H-covered Ge(001)-2×1, strained by +1.5% in its plane, reaction H* + H* → H2(g) (recombinative desorption; both atoms leave one Ge atom) with both atoms from the first of two neighbouring top atoms that aren't dimerised (GeH-H and GeH-H), 2.64 nm² cell by ωB97M-V//r2SCAN+rVV10 with a CCSD(T) cluster correction (remark: not checked against measurements; includes a rearrangement after desorption) → energy needed to release the adsorbed product into the gas phase -0.04 eV
a-SiO2 surface with OH coverage of 4.1 nm⁻², etch step (*O)3Si(OH) + H2O(g) + NH3(g) → (*O)2Si(OH)2 + *OH + NH3(g) (H2O breaking the Si-O back bond, with NH3 as the proton's relay), surface Si with pre-reaction bonds to O of 1.59, 1.62, 1.64 and 1.65 Å, of which the 1.62 Å one breaks, lateral cell area 1.45 nm² by RPBE//r2SCAN+rVV10 (remark: not checked against measurements; a better way to the gas may need less; one patch of a glass that a learned potential made; one site of one small amorphous model; the surface is metastable, as it has a lower form) → energy required to desorb the volatile reaction product 0.31 eV
Si(001)-(2×1):H, reaction H* + H* → H2(g) (recombinative desorption; both atoms leave one Ge atom) with both atoms from the first of two neighbouring top atoms that aren't dimerised (GeH-H and GeH-H), 2.36 nm² supercell by RPBE//r2SCAN+rVV10 (remark: not checked against measurements; includes a rearrangement after desorption) → energy needed to release the adsorbed product into the gas phase -0.45 eV
InP(100)-(2×2), ending in P dimers with one H each, etch step *In + *PH2 + HF(g) → *In-F + PH3(g) (HF turning PH2 into PH3; once the site has reacted with 1 HF), 1.39 nm² cell by rev-vdW-DF2//r2SCAN+rVV10 (remark: not checked against measurements; a better way to the gas may need less; the product is barely a minimum) → energy of the desorbed gaseous product relative to its adsorbed state 1.75 eV
beta-Si3N4 (0001) surface, 6.0 NH2/nm² + 6.0 NH/nm², reaction N-H* + Hf(NEt2)4 → N-Hf(NEt2)3* + HNEt2 (first ligand exchange), 1.50 nm² supercell by r2SCAN+rVV10 (remark: not checked against measurements; includes a rearrangement after desorption) → energy needed to release the adsorbed product into the gas phase -0.56 eV
Pt(111) whose terrace holds 8.4 F atoms per nm², etch step *PtF4 + *F → PtF5(g) (the Pt is an adatom, and takes F from the terrace), 1.07 nm² supercell by r2SCAN+rVV10 (remark: not checked against measurements; the open-shell product is less sure) → desorption energy of the gaseous product relative to its most stable adsorbed state found 3.26 eV
Mo(110) whose terrace holds 0.9 Br atoms per nm², etch step *MoBr3 + *Br → MoBr4(g) (the Mo is an adatom, and takes Br from the terrace), 1.12 nm² supercell by r2SCAN+rVV10 (remark: not checked against measurements; the open-shell product is less sure) → desorption energy of the gaseous product relative to its most stable adsorbed state found 6.64 eV
GaN(0001) (0.75 ML OH + 0.25 ML H2O, occupying all Ga top sites), etch step *Ga + *OH + HCl(g) → *Ga-Cl + H2O(g) (HCl turning OH into H2O), 1.05 nm² supercell by ωB97M-V//r2SCAN+rVV10 (remark: not checked against measurements; a better way to the gas may need less; other bonds change too; the polar slab has an unscreened field; the surface is metastable, as it has a lower form) → energy of the desorbed gaseous product relative to its adsorbed state 0.33 eV